Calculated properties

BEEF-vdW run on Sr3HfAl2O9 (P-3m1), V_O^{0} (next to 1 Al and 1 Hf), pure-element reservoirs, 45-atom supercell (remark: doubtful: it includes the strain energy of another functional's geometry) finished: E_f = 0.39 eV
HSE06 hybrid DFT run on Ag8Al3 (C2/m), neutral Al-on-Ag antisite (site 3 of 4), 33-atom cell, Al-rich (remark: doubtful: it includes the strain energy of another functional's geometry) finished: E_f = -0.06 eV
WC run on Ga6P5Sb (P3m1), V_Sb^{0}, pure-element reservoirs, 48-atom supercell (remark: doubtful: it includes the strain energy of another functional's geometry) finished: E_f = 1.22 eV
SevenNet-l3i5 (machine-learned potential) run on NaO (P63/mmc), neutral Na vacancy (site 2 of 2), 32-atom cell, O-rich finished: E_f = -0.14 eV
MACE-MPA-0 (machine-learned potential) run on Pt3SeTe5 (P31m), neutral Te-on-Pt antisite, 27-atom cell, from the pure elements finished: E_f = 1.78 eV
r²SCAN+rVV10 run on MgSnFeF6 (C2), V_F^{0} (site 1 of 3), pure-element reservoirs, 27-atom supercell (remark: doubtful: it includes the strain energy of another functional's geometry) finished: E_f = 5.32 eV
DFT (PBEsol) run on Sc3Ga2Al3P8 (Cmm2), Ga_P^{0} (next to 2 Al, 1 Ga and 1 Sc), pure-element reservoirs, 32-atom supercell finished: E_f = 2.58 eV
GAM run on Sn2Se3 (R-3m), Sn_i^{0}, supercell size: 35 atoms, chemical potential limit: Sn-rich (remark: doubtful: it includes the strain energy of another functional's geometry) finished: E_f = 1.95 eV
SevenNet-l3i5 (machine-learned potential) run on Ga5AlAs2Sb4 (Cm), Sb_As^{0} (next to 2 Al and 2 Ga), pure-element reservoirs, 36-atom supercell finished: E_f = 0.47 eV
HSE06 hybrid DFT run on Sn4TeS7, V_Sn^{0} (next to 6 S) in a sheet, pure-element reservoirs, 36-atom supercell (remark: doubtful: it includes the strain energy of another functional's geometry) finished: E_f = 3.94 eV
DFT (PBEsol) run on Zr6RuBi2 (P31m), neutral Ru-on-Bi antisite, 27-atom cell, from the pure elements finished: E_f = 1.45 eV
r²SCAN+D3(BJ) run on In4Se3S (P-3m1), V_Se^{0} (site 1 of 3), pure-element reservoirs, 48-atom supercell finished: E_f = 2.59 eV